DFT results

When the AgNiPt2(11-20) surface in #166 (8.2 Å film) is calculated with BEEF-vdW (remark: doubtful: it includes the strain energy of another functional's geometry), the surface energy is 1.63 J/m2.
When the (11-20) surface of La2Cu2GeSn in P-6m2 (4.4 Å film) is calculated with DFT (LDA) (remark: doubtful: it includes the strain energy of another functional's geometry), the surface energy is 1.23 J/m2.
We ran DFT (r2SCAN) on the K5H3F2(010) surface in #12 (5.8 Å film) and found that its surface energy is 0.39 J/m2.
When the Sn3RhCa3(001) surface in #12 (14.2 Å film) is calculated with DFT (r2SCAN), the surface energy is 0.74 J/m2.